1. Si2GeO6 in C2, -3% biaxial strain in the (001) plane, other dimensions held: DFT (PBE) (remark: doubtful) hole mass (harmonic mean over directions) 4.133 m_e
2. KLi2F3 in Immm, at 4.5 GPa: PBE+D4 volume 12 Å³/atom
3. lanthanum nitride in Fm-3m, with the lattice vectors of LaO: AM05 elastic constant C44 61.70 GPa, Poisson's ratio (Hill average) 0.314, longitudinal speed of sound in a polycrystal 5.927 km/s, transverse speed of sound in a polycrystal 3.088 km/s, elastic Debye temperature 403.8 K; vs experimental value: unstrained LaN (B1, Fm-3m): Debye temperature = 300 K (calorimetric, computed per mole of metal atoms only, low-temperature specific heat)
4. NbSiC2 in P63mc: revPBE (remark: doubtful: it includes the strain energy of another functional's geometry) energy of formation 0.1 eV/atom
5. Sn2Si3Ge5 in Cm, -1.2% biaxial strain in the (100) plane: DFT (PBEsol) energy relative to the unstrained cell 3.374 meV/atom, mean in-plane stress, positive in tension -1.815 GPa
6. Ru3Rh2Al5 in P4/mmm, +1% (100) biaxial strain: DFT (PBEsol) lattice constant c 15.03 Å, density 8.038 g/cm³, mean distance to the nearest neighbour 2.575 Å, shortest distance from Rh to its first shell of neighbours 2.605 Å, longest distance from Rh to its first shell of neighbours 2.606 Å, strain normal to the (100) plane -0.800 %
7. Si5GeN8 in Pm, under biaxial strain of +4.5% in the (001) plane, other dimensions fixed: MACE-MPA-0 (machine-learned potential) energy relative to the unstrained cell 64.18 meV/atom, mean in-plane stress, positive in tension 18.63 GPa
8. CoFe in Cmmm, at 2 GPa: DFT (PBEsol) net moment 2.1 μB/atom; vs experimental value: CoFe (CuZn type, Pm-3m) at ambient pressure: saturation moment per atom = 2.35 μB (0 K, ordered state)
9. Pt2SSe3 in P-1: r2SCAN+rVV10 (remark: doubtful: it includes the strain energy of another functional's geometry) energy relative to the Pm order -1.037 meV/atom
10. cubic calcium titanate in Pm-3m: DFT (PBE) (remark: doubtful) hole mass (harmonic mean over directions) 1.175 m_e
11. GeBi2Te4, freestanding sheet: hybrid DFT (HSE06) (remark: doubtful) electron affinity 4.2 eV
12. SnGeO2 in P4/nmm, +3% uniaxial strain along [110], other dimensions held: optB88-vdW theoretical band gap 1.4 eV
13. MoO3 in Ama2, on the lattice of CrO3: PBE+D3(BJ) mean distance to the nearest neighbour 1.733 Å, mean distance from the Mo site to its 4 nearest neighbours 1.776 Å
14. magnesium telluride in Fm-3m, rock-salt (B1) input geometry: PBE+D3 energy of formation -0.9 eV/atom; vs experimental value: MgTe (wurtzite, P63mc): formation enthalpy = -209.3 kJ/mol, or -1.085 eV/atom (298 K)
15. Fe2Ni in I4/mmm, under 4.5 GPa pressure: WC theoretical band gap 0.0 eV
16. InB2P3 in Fmm2: rev-vdW-DF2 density 3.389 g/cm³, mean distance to the nearest neighbour 1.962 Å, lattice constant a 6.911 Å, lattice constant b 10.66 Å, lattice constant c 6.100 Å, mean distance from the P site to its 2 nearest neighbours 1.883 Å
17. fcc chromium dihydride: DFT (PBEsol) (remark: not the ground state) net moment 0.3 μB/atom
18. LiBiO2 in P4mm: DFT (PBE) hole mass (harmonic mean over directions) 0.833 m_e
19. InAlAsSb in P3m1, on the lattice of GaAlAsSb: rSCAN theoretical smallest direct gap 0.696 eV
20. InGaAs2 in P3m1, under biaxial strain of -3% in the (10-10) plane, other dimensions fixed: DFT (PBE) (remark: without LO-TO splitting) top optical phonon 255 cm-1
21. GeSiC2 in P3m1: DFT (PBE) energy of formation 0.1 eV/atom
22. TiVS4 in P-3m1, -2.4% (0001) biaxial strain: PBE+D3(BJ) theoretical band gap 0.0 eV
23. rocksalt cadmium sulfide: hybrid DFT (HSE06) theoretical smallest direct gap 2.842 eV; vs experimental value: CdS (P63mc): band gap = 2.4 eV (bulk)
24. Ge7Si in Amm2, +6.75% shear deformation between [001] and [100]: Tersoff (force field) energy relative to the unstrained cell 21.23 meV/atom, shear stress 4.483 GPa